First-principles data

compound  space group  method  result
tetragonal Hf4 Ni3 P8  P-4m2  r²SCAN  number of 5d electrons per hafnium atom in filled states 3.2; band center ε_5d − E_F of occupied Hf states -3.89 eV; number of 3d electrons per nickel atom in filled states 8.9; band center ε_3d − E_F of occupied Ni states -2.50 eV; number of 3p electrons per phosphorus atom in filled states 3.6; band center ε_3p − E_F of occupied P states -4.65 eV
orthorhombic Ir5 Sc6 Zn1  Immm  r²SCAN  number of 3d electrons per scandium atom in filled states 1.9; band center ε_3d − E_F of occupied Sc states -2.69 eV; number of 5d electrons per iridium atom in filled states 8.1; band center ε_5d − E_F of occupied Ir states -2.96 eV; number of 3d electrons per zinc atom in filled states 9.9; band center ε_3d − E_F of occupied Zn states -7.54 eV